- high quartz (SiO2): BKS (force field) energy relative to the P41212 phase -45.38 meV per atom
- SnF2 (space group P4_2/mnm, tetragonal): WC (remark: doubtful: it includes the strain energy of another functional's geometry) energy relative to the P41212 phase 95.90 meV per atom